DFT results

* ordered Hf0.5Zr0.5O2 (Pc), N-Y pair (N_O–Y_Hf), polar orthorhombic phase, Hf and Zr in alternate (001) planes, charge +3, spin 1/2, on the O site with 2 Hf and 1 Zr at a mean 2.11 Å, about C1 symmetry, nucleus: Y with 7 O at 2.09 to 2.77 Å and 1 N at 2.34 Å, part of the defect, 2.34 Å from the atom with the most spin: HSE06 hybrid DFT local spin population from Voronoi analysis 0.020 electrons, local s-channel spin population (PAW-sphere projection) 0.001 electrons, atomic p spin population ρp (PAW sphere) 0.013 electrons, Nd↑ − Nd↓ in the atom's PAW sphere 0.021 electrons, f-electron spin density integrated over the atomic PAW sphere 0.005 electrons
* 4H-silicon carbide (P63mc), Ga-Mg pair (Ga_Si–Mg_Si), 4H polytype, charge -1, spin 1, on the hexagonal site of Si and the quasi-cubic site of Si, about C1 symmetry, nucleus: Si with 4 C at 1.81 to 1.89 Å, 1.81 Å from the atom with the most spin: HSE06 hybrid DFT (remark: the ground state is unsure) local spin population from Voronoi analysis 0.004 electrons, local s-channel spin population (PAW-sphere projection) -0.004 electrons, atomic p spin population ρp (PAW sphere) -0.007 electrons, Nd↑ − Nd↓ in the atom's PAW sphere 0.011 electrons
* zinc-blende gallium(III) arsenide, Sn atom occupying an As lattice site, charge 0, spin 1/2, about C1 symmetry, nucleus: As with 4 Ga at 2.45 to 2.48 Å, 3.98 Å from the atom with the most spin: DD-PBE0 on HSE06 geometries (remark: probably depends on the cell's size; sensitive to the k-mesh) local spin population from Voronoi analysis 0.047 electrons
* baddeleyite-type hafnia, S-Ta pair (S_O–Ta_Hf), charge 0, spin 1/2, on the O site with 3 Hf at a mean 2.08 Å, about C1 symmetry, nucleus: Hf with 7 O at 2.04 to 2.24 Å, 3.35 Å from the atom with the most spin: DD-PBE0 on HSE06 geometries local spin population from Voronoi analysis 0.011 electrons
* monoclinic zirconium dioxide, Ca-vacancy pair (Ca_Zr–V_O), charge -1, spin 1/2, on the O site with 3 Zr at a mean 2.09 Å, about C1 symmetry, nucleus: Zr with 6 O at 2.04 to 2.26 Å, with the most spin: DD-PBE0 on HSE06 geometries local spin population from Voronoi analysis 0.337 electrons
* rutile GeO2 (P42/mnm), Ru on Ge's site, charge 0, spin 1, about D2h symmetry, nucleus: Ru with 6 O at 1.95 Å, part of the defect and with the most spin: HSE06 hybrid DFT local spin population from Voronoi analysis 1.501 electrons, local s-channel spin population (PAW-sphere projection) 0.006 electrons, atomic p spin population ρp (PAW sphere) 0.004 electrons, Nd↑ − Nd↓ in the atom's PAW sphere 1.478 electrons, f-electron spin density integrated over the atomic PAW sphere 0.001 electrons
* zinc-blende Si0.5Ge0.5 (F-43m), S atom occupying a Si lattice site, an ordered alloy, charge +1, spin 1/2, about Td symmetry, nucleus: Ge with 4 Si at 2.40 to 2.41 Å, 3.83 Å from the atom with the most spin, mean of 12 alike: PBEsol on HSE06 geometries local spin population from Voronoi analysis 0.010 electrons
* sapphire (aluminum oxide), C-Ga pair (C_O–Ga_Al), charge +1, spin 1/2, about C1 symmetry, nucleus: C with 1 O at 1.52 Å, 2 Al at 1.94 to 2.04 Å and 1 Ga at 2.01 Å, part of the defect and with the most spin: r2SCAN on HSE06 geometries (remark: this charge is never the stable one) local spin population from Voronoi analysis 0.658 electrons
* zirconium orthosilicate (ZrSiO4) (I41/amd), F-vacancy pair (F_O–V_O), charge 0, spin 1/2, about Cs symmetry, nucleus: F with 2 Zr at 2.09 to 2.28 Å and 1 Si at 2.33 Å, part of the defect, 2.33 Å from the atom with the most spin: PBEsol on HSE06 geometries (remark: this charge is never the stable one) local spin population from Voronoi analysis 0.051 electrons
* wurtzite zinc(II) oxide (P63mc), Cu-S pair (Cu_Zn–S_O), charge +2, spin 1/2, about C1 symmetry, nucleus: Cu with 2 O at 1.82 Å, 1 S at 2.18 Å and 2 Zn at 2.59 to 2.72 Å, part of the defect and with the most spin: HSE06 hybrid DFT local spin population from Voronoi analysis 0.565 electrons, local s-channel spin population (PAW-sphere projection) 0.007 electrons, atomic p spin population ρp (PAW sphere) 0.009 electrons, Nd↑ − Nd↓ in the atom's PAW sphere 0.541 electrons
* zinc-blende gallium(III) phosphide (F-43m), Te-vacancy pair (Te_P–V_P), charge +1, spin 1/2, about C1 symmetry, nucleus: Ga with 3 P at 2.36 to 2.44 Å and 1 Ga at 2.70 Å, 3.74 Å from the atom with the most spin: r2SCAN on HSE06 geometries (remark: this charge is never the stable one) local spin population from Voronoi analysis 0.054 electrons
* hexagonal lanthana (P-3m1), Ni atom occupying a La lattice site, charge 0, spin 3/2, about C3v symmetry, nucleus: La with 7 O at 2.36 to 2.77 Å, 3.93 Å from the atom with the most spin, mean of 6 alike: PBEsol on HSE06 geometries local spin population from Voronoi analysis 0.008 electrons
* diamond cubic silicon (Fd-3m), Au-Se pair (Au_Si–Se_Si), charge +1, spin 1, about C3v symmetry, nucleus: Si with 4 Si at 2.34 to 2.36 Å, 3.86 Å from the atom with the most spin, mean of 6 alike: HSE06 hybrid DFT (remark: the ground state is unsure) local spin population from Voronoi analysis 0.042 electrons, local s-channel spin population (PAW-sphere projection) 0.002 electrons, atomic p spin population ρp (PAW sphere) 0.011 electrons, Nd↑ − Nd↓ in the atom's PAW sphere 0.004 electrons
* cubic yttria, Si-vacancy pair (Si_Y–V_O), charge +2, spin 1/2, on the Y site with 6 O at a mean 2.28 Å, about C1 symmetry, nucleus: Y with 5 O at 2.20 to 2.51 Å, 4.01 Å from the atom with the most spin: DD-PBE0 on HSE06 geometries local spin population from Voronoi analysis 0.189 electrons
* hafnon (hafnium orthosilicate), B-F pair (B_Si–F_O), charge -1, spin 1/2, about Cs symmetry, nucleus: Si with 4 O at 1.65 to 1.70 Å, 2.55 Å from the atom with the most spin: PBEsol on HSE06 geometries (remark: this charge is never the stable one) local spin population from Voronoi analysis 0.142 electrons
* alpha-germanium, Ru substitutional, at the measured lattice, charge -1, spin 1/2, about C3v symmetry, nucleus: Ge with 1 Ru at 2.37 Å and 3 Ge at 2.45 Å, 2.37 Å from the atom with the most spin: DD-PBE0 on HSE06 geometries (remark: sensitive to the k-mesh) local spin population from Voronoi analysis 0.076 electrons
* wurtzite aluminum nitride, Be-Ti pair (Be_Al–Ti_Al), charge +1, spin 1/2, about Cs symmetry, nucleus: Ti with 4 N at 1.91 Å, part of the defect, 5.0 Å from the atom with the most spin: r2SCAN on HSE06 geometries local spin population from Voronoi analysis 0.005 electrons